reaction Rh(cod)Cp(g) + 35/2 H2(g) → Rh(s) + 13 CH4(g), cod: 1,5-cyclooctadiene by ωB97M(2) with measured sublimation enthalpies (remark: the same calculation in ωB97M-V missed its lab check) => heat of reaction at 298 K (ΔH) -12.50 eV
reaction Mo(N(CH3)2)4(g) + 3 (CH3)3CNH2(g) → Mo(s) + 3 CH3C(CH2)CH3(g) + HN(CH3)2(g) + 6 HCN(g) + 10 H2(g) by CCSD(T) with measured sublimation enthalpies => heat of reaction at 298 K (ΔH) 9.94 eV
the reaction Ru(dmpd)2(g) + 3 CH3CH(CH3)OH(g) → Ru(s) + 3 CH3C(CH3)O(g) + 7 C2H4(g), dmpd: 2,4-dimethylpentadienyl by ωB97M-V with measured sublimation enthalpies (remark: this method missed its lab check) => heat of reaction at 298 K (ΔH) 3.69 eV